r²SCAN gives the interstitial H-H pair in Al (aluminium) (Fm-3m) (108-atom host supercell) (remark: not checked against measurements; only an order of magnitude, with no vibrational entropy) a log10 of the equilibrium association constant K = [XY]/([X][Y]) in dilute solution at 100 °C (pair and free-solute concentrations per host atom) of 1.4 and a log10 of the equilibrium association constant K = [XY]/([X][Y]) in dilute solution at 400 °C (pair and free-solute concentrations per host atom) of 0.9.
RPBE on rescaled r2SCAN geometries gives the interstitial-interstitial C–N complex in Cu (copper) (Fm-3m) (108-atom host supercell) (remark: not checked against measurements; may not be converged with the k-mesh; only an order of magnitude, with no vibrational entropy) a log10 of the equilibrium association constant K = [XY]/([X][Y]) in dilute solution at 100 °C (pair and free-solute concentrations per host atom) of 2.5 and a log10 of the equilibrium association constant K = [XY]/([X][Y]) in dilute solution at 400 °C (pair and free-solute concentrations per host atom) of 1.8.